{"formula": "clean (110) surface of tungsten", "case": "reaction C4H12NSi* + H2O → C4H13NOSi + H* at a full inhibitor layer of bis(dimethylamino)dimethylsilane (bound by SiMe2(NMe2)2 → SiC4H12N* + C2H6N*; 1.3 per nm²), 1.48 nm² cell, gas at 10 Pa", "xc": "transition-state theory on r²SCAN+rVV10", "remark": "this method missed its lab check on layers' densities and losses", "Arrhenius activation energy of the surface reaction starting from the adsorbed state at 250 °C [eV]": 0.12, "log10(ν / s⁻¹) of the reaction out of the adsorbed state at 250 °C": 12.6, "lg(k/s⁻¹) for the reaction starting from the adsorbed state, 250 °C": 11.4, "log10(k_rev/s⁻¹) at 250 °C": 4.2, "E_a for desorption of the gaseous product (Arrhenius, 250 °C) [eV]": 1.44, "log10 of the pre-exponential factor for product desorption in s⁻¹ at 250 °C": 19.9}
{"formula": "amorphous Si3N4 with 4.3 NH2 and 4.3 NH per nm²", "case": "reaction N-H* + Hf(NMe2)4 → N-Hf(NMe2)3* + HNMe2 (Hf(NMe2)4 = tetrakis(dimethylamido)hafnium) at a full inhibitor layer of HCOOH (bound by HCOOH + NH2* → CHO2* + NH3; 4.3 per nm²), 1.16 nm² cell, gas at 10 Pa", "xc": "transition-state theory on r²SCAN+rVV10", "remark": "not checked against measurements; an unconfirmed saddle; its edge-sharing tetrahedra may be unusually reactive; one patch of a glass that a learned potential made; the slab has a lower form; with estimated vibrations", "Arrhenius activation energy of the surface reaction starting from the adsorbed state at 250 °C [eV]": 0.65, "log10(ν / s⁻¹) of the reaction out of the adsorbed state at 250 °C": 13.1, "lg(k/s⁻¹) for the reaction starting from the adsorbed state, 250 °C": 6.9, "log10(k_rev/s⁻¹) at 250 °C": 7.7, "log10 of the reaction probability at 250 °C": -5.0}
{"formula": "methylated a-SiO2 (SiOCH model) with 2.8 Si-CH3 and 1.4 OH per nm²", "case": "reaction Co(CO)3(NO) → Co(CO)2(NO)* + CO, 1.45 nm² cell, gas at 10 Pa", "xc": "transition-state theory on ωB97M-V//r²SCAN+rVV10", "remark": "r2SCAN+rVV10 missed its lab check on sticking probabilities; its electronic state is in doubt; one patch of a glass that a learned potential made; the slab may have a lower form", "Arrhenius activation energy of the surface reaction starting from the adsorbed state at 250 °C [eV]": 1.28, "lg(k/s⁻¹) for the reaction starting from the adsorbed state, 250 °C": 1.1, "log10(k_rev/s⁻¹) at 250 °C": 7.7, "log10 of the reaction probability at 250 °C": -11.7}
{"formula": "hydroxylated m-ZrO2(-111) surface (4.5 bridging OH/nm²)", "case": "reaction C4H9S* + H2 → BuSH + H* at a full inhibitor layer of butanethiol (bound by BuSH + OH* → C4H9S* + H2O; 3.0 per nm²), 1.33 nm² cell, gas at 10 Pa", "xc": "transition-state theory on rev-vdW-DF2//r²SCAN+rVV10", "remark": "r2SCAN+rVV10 missed its lab check on layers' densities and losses; a higher saddle may lie on the way; the reference surface relaxed to a lower form; the surface rearranged as it relaxed", "Arrhenius activation energy of the surface reaction starting from the adsorbed state at 250 °C [eV]": 0.81, "lg(k/s⁻¹) for the reaction starting from the adsorbed state, 250 °C": 4.5, "log10(k_rev/s⁻¹) at 250 °C": 12.4, "log10 of the reaction probability at 250 °C": -14.6}
{"formula": "amorphous Al2O3 with 7.2 OH per nm²", "case": "reaction O-H* + SiMe(NMe2)3 → O-SiMe(NMe2)2* + HNMe2 (SiMe(NMe2)3 = tris(dimethylamino)(methyl)silane), 1.11 nm² cell, gas at 10 Pa", "xc": "transition-state theory on ωB97M-V//r²SCAN+rVV10", "remark": "r2SCAN+rVV10 missed its lab check on sticking probabilities; a higher saddle may lie on the way; one patch of a glass that a learned potential made; the slab has a lower form", "Arrhenius activation energy of the surface reaction starting from the adsorbed state at 250 °C [eV]": 0.83, "lg(k/s⁻¹) for the reaction starting from the adsorbed state, 250 °C": 3.7, "log10(k_rev/s⁻¹) at 250 °C": 12.6, "log10 of the reaction probability at 250 °C": -6.7}
{"formula": "a-HfO2 with an OH site density of 6.7 sites/nm²", "case": "reaction O-H* + Ru(EtCp)2 → O-Ru(EtCp)* + EtCpH (Ru(EtCp)2 = bis(ethylcyclopentadienyl)ruthenium) at a full inhibitor layer of trimethoxy(propyl)silane (bound by Si(nPr)(OMe)3 + H* → SiC5H13O2* + CH4O; 2.5 per nm²), less one molecule per cell,, 1.19 nm² cell, gas at 10 Pa", "xc": "transition-state theory on HSE06-D3(BJ)//r²SCAN+rVV10", "remark": "not checked against measurements; a surface atom is drawn up, over an unknown barrier; an unconfirmed saddle; one patch of a glass that a learned potential made; with estimated vibrations", "Arrhenius activation energy of the surface reaction starting from the adsorbed state at 250 °C [eV]": 3.54, "lg(k/s⁻¹) for the reaction starting from the adsorbed state, 250 °C": -21.6, "log10(k_rev/s⁻¹) at 250 °C": 8.2, "log10 of the reaction probability at 250 °C": -31.0}
{"formula": "bare Ru(0001)", "case": "reaction Hf(OtBu)4 → C16H35HfO4* + H* (by C-H scission; Hf(OtBu)4 = tetrakis(tert-butoxo)hafnium) at a full inhibitor layer of acetic acid (bound by AcOH → C2H3O2* + ½ H2; 7.6 per nm²), 1.57 nm² cell, gas at 10 Pa", "xc": "transition-state theory on r²SCAN+rVV10", "remark": "not checked against measurements; from a constrained structure, not a true saddle; the inhibitors move aside, over an unknown barrier; with estimated vibrations", "Arrhenius activation energy of the surface reaction starting from the adsorbed state at 250 °C [eV]": 4.33, "log10(ν / s⁻¹) of the reaction out of the adsorbed state at 250 °C": 11.4, "lg(k/s⁻¹) for the reaction starting from the adsorbed state, 250 °C": -30.4, "log10 of the reaction probability at 250 °C": -45.1}
{"formula": "a-Ta2O5 with an OH site density of 4.7 sites/nm²", "case": "reaction O-H* + Ru(tmm)(CO)3 → O-Ru(CO)3(tmm·H)* (Ru(tmm)(CO)3 = tricarbonyl(trimethylenemethane)ruthenium), 1.27 nm² cell, gas at 10 Pa", "xc": "transition-state theory on ωB97M-V//r²SCAN+rVV10", "remark": "r2SCAN+rVV10 missed its lab check on sticking probabilities; a lower path may exist; one patch of a glass that a learned potential made; the slab has a lower form", "Arrhenius activation energy of the surface reaction starting from the adsorbed state at 250 °C [eV]": 1.16, "lg(k/s⁻¹) for the reaction starting from the adsorbed state, 250 °C": 1.7, "log10(k_rev/s⁻¹) at 250 °C": 3.1, "lg(r_f / s⁻¹) per site, reverse reaction excluded, T = 250 °C": -2.6}